## Pca2_1 HfO2 (100) slab in vacuum (6 cation layers), polar axis along c, 1×2 cell, no passivation, 1 Hf replaced by La and 1 O replaced by F per 51 Å² cell, dopants in the first cation layer
one-shot HSE06 on r2SCAN+rVV10 orbitals and geometries results
remark: the same calculation in r2SCAN+rVV10 missed its lab check; the doped film is only metastable
segregation energy E_seg relative to the centre of the film (negative if favourable): -2.436 eV per La

## freestanding Hf0.5Zr0.5O2 membrane with (001) faces and 6 cation layers, derived from the antipolar orthorhombic Pbca polymorph, indexing cell 10.0 × 5.2 × 5.1 Å, Hf–Zr alternating-plane order, bare faces, 2 La-for-Hf and 1 O vacancy per 53 Å² cell, dopants in the surface cation layer
LDA on r2SCAN+rVV10 geometries results
remark: the same calculation in r2SCAN+rVV10 missed its lab check; the doped film is only metastable with the dopants in the middle
segregation energy E_seg relative to the centre of the film (negative if favourable): -1.201 eV per La